Simulation summary

CaCdAsH (space group P6₃mc) by r²SCAN -> a 4.349 Å, lattice constant c 9.881 Å, volumetric mass density 4.688 g cm⁻³, mean nearest-neighbor separation 2.229 Å, shortest H–X distance (X in the first shell) 1.848 Å, d_max from H to its first coordination shell 1.848 Å